Calculations on tetragonal Mg6YTi (No. 123) with PBEsol yield a lattice constant a of 6.417 Å and a c of 4.369 Å.